Computed values

crystal; symmetry; case; functional; remark; result
perovskite-type SrTiO₃ in which hafnium replaces 1 of the titanium atoms in 4 formula units; -; stress-free, space group P1, pseudocubic axes a ≤ b ≤ c, single domain at 0 K and fixed strain; PBEsol; "the same calculation in r2SCAN+rVV10 missed its lab check; functionals disagree over twofold along one direction; the cell is polar, so this may be a frozen ferroelectric's response; omits the quantum motion that keeps real SrTiO3 non-polar"; "avg. static dielectric constant κ 97.3; static dielectric tensor component ε_aa 120; static κ along the b axis 119; c-axis static κ 52.7"
monoclinic HfO2; P21/c; As on O's site, on the O site with 3 Hf neighbours at a mean 2.08 Å, net spin 0 μB at charge +3 and 1 μB at charge +2, in a metastable form at charge +3; DD-r²SCAN; "it has rearranged away from the named sites; one charge is never the lowest (negative U); the host also self-traps holes; such values missed their lab check"; free-to-bound emission linewidth at 0 K (hole capture in charge state +2) 0.41 eV
amorphous silicon oxycarbide with 9% C and no H (modelled as Si42C10O64); -; reaction Si-O + HF → Si-F + H-O of one molecule with one Si-O bond, at one 1.61 Å bond picked as typical, with the attacked Si bonded to 4 O, and the leaving O to 2 Si at an angle of 122° to the bond, before the molecule comes; r²SCAN+rVV10; the glass is a bond-switching model; "partial charge of the attacked silicon from Bader analysis 3.24 e; net Bader charge on the departing O -1.62 e"
Hf(NEtMe)4 adsorbed on α-cristobalite SiO2(101) with 4.9 Si-CH3 per nm²; -; coverage 0.61 per nm², intact; HSE06-D3//r²SCAN+rVV10; not checked against measurements; adsorption energy (negative if bound) -0.73 eV
clean (10-10)-oriented AlN surface; -; adsorbed product of the step MoO2Cl2 → MoO2Cl* + Cl*, coverage 1.08 per nm²; r²SCAN on r²SCAN+rVV10 geometries; the product may have lower forms; vacuum-level shift upon adsorption (vs. the adsorbate-free surface) 1.06 eV
fully H-covered Si(110) surface (one terminal H per first-layer Si); -; band of the bend of SiH bonded to three Si (2 modes per cell) at the reacting site before the step Si-H* + HfCl4 → Si-HfCl3* + HCl, 1.3 nm² cell; PBEsol; -; intensity-weighted band center in the harmonic approximation 591 cm-1
N dangling bond (backed by three Ga) near the interface of Al₂SiO₅ on GaN(0001); -; 1.1 Å into the GaN from interface 2, the N face, (000-1), of GaN against Al2SiO5, total charge 0, reaction: N• + H2 → N-H + H; r²SCAN+rVV10; "one path at one site in one model; the start was held apart, and is no minimum; the released atom ends up bonded, not free; not checked against measurements"; ΔE_rxn -0.73 eV
the gas-phase reaction SiCl3(NCO) → SiCl3 + NCO; -; -; ωB97M(2)//PBE0-D3(BJ); not checked against measurements; bond dissociation enthalpy, ΔH_298 500.9 kJ mol⁻¹